{"compound": "the Σ13 (431)[-111] symmetric tilt grain boundary in bcc Fe", "method": "DFT-r2SCAN", "remark": "r2SCAN probably overstates its magnetism", "site-to-nucleus distance of the largest interstitial site [Å]": 1.81}
{"compound": "layered hexagonal phase of ZnO with a beryllium cation fraction of 41.7%, constrained to stay flat", "system": "0 GPa, Zn28Be20O48 quasirandom supercell, single configuration", "method": "r2SCAN+rVV10", "mean Bader charge on Zn atoms [e]": 1.30, "mean Bader charge on Be atoms [e]": 1.76, "mean Bader charge on O atoms [e]": -1.50}
{"compound": "pair of neutral He and O atoms in vacuum", "system": "most stable electronic state found, E = 0 for the dissociated atoms", "method": "scalar-relativistic Hartree-Fock", "remark": "not checked against measurements", "interatomic potential at 2 Å [eV]": 0.177, "interatomic potential at 2.2 Å [eV]": 0.077, "interatomic potential at 2.4 Å [eV]": 0.033}
{"compound": "pair of neutral F and V atoms in vacuum", "system": "lowest electronic state obtained, classical binary collision, repulsive part of the potential only, energy in the centre-of-mass frame", "method": "scalar-relativistic MP2", "remark": "not checked against measurements", "diffusion cross-section Q⁽¹⁾ at E = 100 eV [Å²]": 2.15, "diffusion cross-section Q⁽¹⁾ at E = 300 eV [Å²]": 1.24, "diffusion cross-section Q⁽¹⁾ at E = 1000 eV [Å²]": 0.616}
{"compound": "substitutional Mg atom in the top layer of Ru(10-10)", "method": "rev-vdW-DF2", "Mg z-coordinate relative to the top atoms of the clean slab (positive towards vacuum) [Å]": 0.50, "displacement Δr of Mg from its nominal lattice site [Å]": 0.50, "Mg–Ru nearest-neighbour distance [Å]": 2.79, "q_Bader(Mg) [e]": 1.38, "maximal displacement magnitude among host atoms [Å]": 0.07}
{"compound": "amorphous MoO3 slab with a surface OH density of 4.1 per nm², modeling the native oxide on molybdenum", "system": "reaction Ru(tmm)(CO)3 → Ru(tmm)(CO)2* + CO (Ru(tmm)(CO)3 = tricarbonyl(trimethylenemethane)ruthenium) at a full inhibitor layer of acetic acid (bound by AcOH + OH* → C2H3O2* + H2O; 4.1 per nm²), 1.46 nm² supercell", "method": "optB88-vdW//r2SCAN+rVV10", "remark": "not checked against measurements; from a constrained structure, not a true saddle; one patch of a glass that a learned potential made; the reference layer relaxed to a lower form", "ETS − E(separated reactants) [eV]": 0.95, "transition-state destabilization by the inhibitor (positive if raised), inhibited minus uninhibited surface at their respective best sites [eV]": 0.05}
{"compound": "W(110) with its terrace covered by 0.9 I per nm²", "system": "etch step *WI3 + *I → WI4(g) (the W is an adatom, and takes I from the terrace), 1.13 nm² surface cell", "method": "RPBE//r2SCAN+rVV10", "remark": "not checked against measurements; a lower path may exist; no saddle was found; the initial surface has a lower form; the open-shell product is less sure", "forward activation energy [eV]": 5.30}
{"compound": "dissociation step *SiH3CH3 → *CH3 + *SiH3 on the (100) facet of CoSi terminated by both Co and Si", "method": "rev-vdW-DF2", "remark": "this method missed its lab check; it probably has a faster way to split", "forward activation barrier from the adsorbed reactant [eV]": 0.88, "transition-state energy referenced to the vapour-phase reactant [eV]": -0.34}